First-principles data

At the DD-PBE0 on r2SCAN geometries level, interstitial Mo in amorphous Na2Si2O5 (charge +2, mean over cells) (remark: not checked against measurements; a learned potential made the glass; a lower path may be missing) shows an activation barrier for moving 10 Å from the ground-state site of 2.35 eV. According to HSE06 on r2SCAN geometries, interstitial Co in amorphous MgSiO3 (charge +1, mean over cells) (remark: not checked against measurements; a learned potential made the glass) has an activation barrier for moving 10 Å from the ground-state site of 1.73 eV. According to PBEsol on r2SCAN geometries, an extra La atom in porous organosilicate dielectric (SiCOH) with 2 CH3 : 3 Si (charge +1, mean over cells) (remark: not checked against measurements; the glass is a bond-switching model; a lower path may be missing; a saddle is unconfirmed) has an activation barrier for moving 10 Å from the ground-state site of 2.84 eV. At the DD-PBE0 on r2SCAN geometries level, a single Mo interstitial in bond-switching amorphous SiO2 of ordinary density (charge +1, mean over cells) (remark: not checked against measurements; the glass is a bond-switching model) shows an activation barrier for moving 10 Å from the ground-state site of 0.66 eV. At the DFT-r2SCAN level, an extra Ir atom in amorphous SnO2 (charge -1, mean over cells) (remark: not checked against measurements; a learned potential made the glass; charge or spin leaves the guest in some cells; a saddle is unconfirmed; a lower path may be missing) shows an activation barrier for moving 10 Å from the ground-state site of 3.91 eV. At the HSE06 on r2SCAN geometries level, an extra Sb atom in OSG (SiCOH) with a CH3:Si ratio of 1:3 (charge 0, mean over cells) (remark: not checked against measurements; the glass is a bond-switching model) shows an activation barrier for moving 10 Å from the ground-state site of 2.23 eV. At the HSE06 on r2SCAN geometries level, an extra Ge atom in porous organosilicate dielectric (SiCOH) with 2 CH3 : 3 Si (charge 0, mean over cells) (remark: not checked against measurements; the glass is a bond-switching model) shows an activation barrier for moving 10 Å from the ground-state site of 2.86 eV. At the HSE06 on r2SCAN geometries level, interstitial Rh in amorphous Na2Si2O5 (charge 0, mean over cells) (remark: not checked against measurements; a learned potential made the glass) shows an activation barrier for moving 10 Å from the ground-state site of 1.56 eV. At the r2SCAN+rVV10 on r2SCAN geometries level, an extra Au atom in fluorosilicate glass (SiOF) with 7% F (charge 0, mean over cells) (remark: not checked against measurements; the glass is a bond-switching model) shows an activation barrier for moving 10 Å from the ground-state site of 0.73 eV. At the r2SCAN+rVV10 on r2SCAN geometries level, interstitial Sr in amorphous La2O3 (charge +2, mean over cells) (remark: not checked against measurements; a learned potential made the glass; a saddle is unconfirmed; the glass settles at the lowest site, which raises the barrier) shows an activation barrier for moving 10 Å from the ground-state site of 6.60 eV. At the DFT-r2SCAN level, interstitial Ni in amorphous Ta3N5 (charge +2, mean over cells) (remark: not checked against measurements; a learned potential made the glass; a lower path may be missing) shows an activation barrier for moving 10 Å from the ground-state site of 2.36 eV. At the r2SCAN+rVV10 on r2SCAN geometries level, interstitial Rh in amorphous MgAl2O4 (charge +1, mean over cells) (remark: not checked against measurements; a learned potential made the glass; a lower path may be missing) shows an activation barrier for moving 10 Å from the ground-state site of 2.25 eV. According to HSE06 on r2SCAN geometries, interstitial Co in amorphous SrTiO3 (charge +2, mean over cells) (remark: not checked against measurements; a learned potential made the glass) has an activation barrier for moving 10 Å from the ground-state site of 2.17 eV. At the r2SCAN+rVV10 on r2SCAN geometries level, an extra Ni atom in amorphous Zn2SiO4 (charge 0, mean over cells) (remark: not checked against measurements; a learned potential made the glass; charge or spin leaves the guest in some cells) shows an activation barrier for moving 10 Å from the ground-state site of 1.96 eV.